Calculated properties

Calculations on HfB2 in P6/mmm (AlB2-type structure, in tension along [0001], other stresses relaxed) with PBEsol yield a true stress at 15% tensile strain of 45.1 GPa, a true stress at 17.5% tensile strain of 49.2 GPa, a true stress at 20% tensile strain of 52.6 GPa, a true stress at 22.5% tensile strain of 55.4 GPa, a true stress at 25% tensile strain of 57.7 GPa and a true stress at 27.5% tensile strain of 59.2 GPa.